Calculated properties

wurtzite-type AlN containing Hf at 12.5% of cation sites and charge-balancing cation vacancies at 4.17% of cation sites, stress-free, one quasi-random Al40Hf6N48 cell, single domain by r²SCAN+rVV10 (remark: not checked against measurements) -> C11 341 GPa, C12 142 GPa, C13 115 GPa, C33 263 GPa, C44 108 GPa
Ca-V co-doped wurtzite AlN with 4.17% Ca and 2.08% V on the cation sites, stress-free, one quasi-random Al45Ca2VN48 cell, single domain by DFT-HSE06 (remark: not checked against measurements) -> C11 374 GPa, C12 138 GPa, C13 114 GPa, C33 342 GPa, C44 112 GPa